Formula	Space group	System	Functional	Remark	Result
BaSrTi2O6	P4/mmm	-	DFT-HSE06	-	E_form -3.25 eV/atom
triclinic Y₂SiO₄(CO₃)	P1̄, #2	-	DFT-r2SCAN	-	magnetic moment per atom 0.00 Bohr magnetons per atom
HgTl2Te	R-3m	-	r2SCAN+rVV10	-	shear modulus 9 GPa; Young modulus 24 GPa
orthorhombic TaV	Cmmm, #65	no spin	DFT-r2SCAN	-	E_form 0.09 eV/atom
triclinic Gd₈BiAl₇O₂₄	P1̄, #2	-	DFT-r2SCAN	-	density 7.61 g/cm³; energy above the convex hull of competing phases 99 meV/atom; energy of cohesion 6.54 eV/atom
monoclinic Tb₂Ir₂Ga	C2/c, #15	(101) facet	DFT-r2SCAN	-	work function 3.62 eV
rhombohedral Ir₃Cu	R3̄m, #166	-	DFT-r2SCAN	-	calculated bandgap 0.00 eV
Bi4O7	P-1	-	r2SCAN+rVV10	-	magnetic moment per atom 0.00 Bohr magnetons per atom
rhombohedral CdAlBiTe	R3m, #160	V_Te⁰, Te-rich	r2SCAN+rVV10	-	defect formation enthalpy ΔH_f 2.70 eV
hexagonal Gd₂Sn	P6₃/mmc, #194	-	DFT-r2SCAN	-	maximum local magnetic moment 7.74 μB; μ_0M_s 2.19 T; spin polarization ratio at the Fermi energy (absolute value) 74 %; energetic preference for ferromagnetism over the lowest-lying alternative ordering 95 meV per magnetic atom
tetragonal Ga₄SnSb₂Se	I4̄2m, #121	-	the study of doping limits (r2SCAN, against HSE06's band edges)	-	n-type doping limit below the conduction band minimum 0.318 eV; p-type pinning energy relative to the VBM 0.15 eV
monoclinic OsSbS	P2₁/c, #14	-	DFT-HSE06	-	hole Fermi surface complexity factor (HSE06) 2.3; smallest eigenvalue of the HSE06 hole effective mass tensor 0.93 mₑ; HSE06 hole effective mass along the heaviest direction 3.78 mₑ; min[E_VB1(k) − E_VB2(k)] for the top two valence bands near the VBM (HSE06) 0.11 eV; assured valence-band Fermi surface complexity factor N_v*K* from HSE06 1.1; assured hole density-of-states effective mass (HSE06) 1.01 mₑ
cubic LiCu₂	Fd3̄m, #227	(111) facet	RPBE	relaxed again to a volume 8% larger than its try's	DFT (RPBE) adsorption energy for H* -0.10 eV; *OH adsorption energy ΔE from RPBE -0.81 eV; E_ads(H) − E_ads(OH) (RPBE) 0.71 eV
NaCl-type cadmium sulfide	-	-	the RPA on two polymorphs (on r2SCAN's orbitals)	-	RPA energy relative to the other polymorph 68 meV/atom
Bi4MgTe7	P-3m1	-	the study of doping limits (r2SCAN+rVV10, against HSE06's band edges)	-	n-type doping limit below the conduction band minimum 0.298 eV; p-type pinning energy relative to the VBM 0.31 eV
hexagonal Ti₂Ni₃Zn	P6₃/mmc, #194	-	DFT-r2SCAN	-	volume per atom 12.8 Å³/atom